Computed values

At the r²SCAN+rVV10, harmonic level, Zn5TeSe4 in I-4m2 shows a minimum r2SCAN phonon frequency at cell-doubling zone-boundary points (negative if imaginary) of 29 cm-1, a highest Γ-point phonon frequency without LO-TO splitting (r2SCAN) of 238 cm-1, a lowest optical phonon frequency ω_opt(Γ) in r2SCAN (< 0 if imaginary) of 47 cm-1, an average phonon frequency ⟨ω⟩ calculated with r2SCAN of 150 cm-1, a zero-point energy (r2SCAN) of 27.9 meV atom⁻¹ and a band-edge frequency ratio f_upper/f_lower of the first phononic bandgap calculated with r2SCAN (1 if no gap exists) of 1. At the r²SCAN+rVV10, harmonic level, Ac3Zn2Si4 in C2/m shows a minimum r2SCAN phonon frequency at cell-doubling zone-boundary points (negative if imaginary) of 48 cm-1, a highest Γ-point phonon frequency without LO-TO splitting (r2SCAN) of 383 cm-1, a lowest optical phonon frequency ω_opt(Γ) in r2SCAN (< 0 if imaginary) of 76 cm-1, an average phonon frequency ⟨ω⟩ calculated with r2SCAN of 176 cm-1, a zero-point energy (r2SCAN) of 32.7 meV atom⁻¹ and a band-edge frequency ratio f_upper/f_lower of the first phononic bandgap calculated with r2SCAN (1 if no gap exists) of 1.11. At the r²SCAN+rVV10, harmonic level, ZnAlSbTe in R3m shows a minimum r2SCAN phonon frequency at cell-doubling zone-boundary points (negative if imaginary) of 37 cm-1, a highest Γ-point phonon frequency without LO-TO splitting (r2SCAN) of 324 cm-1, a lowest optical phonon frequency ω_opt(Γ) in r2SCAN (< 0 if imaginary) of 47 cm-1, an average phonon frequency ⟨ω⟩ calculated with r2SCAN of 164 cm-1, a zero-point energy (r2SCAN) of 30.5 meV atom⁻¹ and a band-edge frequency ratio f_upper/f_lower of the first phononic bandgap calculated with r2SCAN (1 if no gap exists) of 1.1. At the r²SCAN+rVV10, harmonic level, Sr3Zn2Bi4 in C2/m shows a minimum r2SCAN phonon frequency at cell-doubling zone-boundary points (negative if imaginary) of 25 cm-1, a highest Γ-point phonon frequency without LO-TO splitting (r2SCAN) of 150 cm-1, a lowest optical phonon frequency ω_opt(Γ) in r2SCAN (< 0 if imaginary) of 38 cm-1, an average phonon frequency ⟨ω⟩ calculated with r2SCAN of 90 cm-1, a zero-point energy (r2SCAN) of 16.8 meV atom⁻¹ and a band-edge frequency ratio f_upper/f_lower of the first phononic bandgap calculated with r2SCAN (1 if no gap exists) of 1. According to r²SCAN+rVV10, harmonic, imiterite (Ag2HgS2) in P21/c has a minimum r2SCAN phonon frequency at cell-doubling zone-boundary points (negative if imaginary) of 21 cm-1, a highest Γ-point phonon frequency without LO-TO splitting (r2SCAN) of 331 cm-1, a lowest optical phonon frequency ω_opt(Γ) in r2SCAN (< 0 if imaginary) of 24 cm-1, an average phonon frequency ⟨ω⟩ calculated with r2SCAN of 137 cm-1, a zero-point energy (r2SCAN) of 25.5 meV atom⁻¹ and a band-edge frequency ratio f_upper/f_lower of the first phononic bandgap calculated with r2SCAN (1 if no gap exists) of 1.24.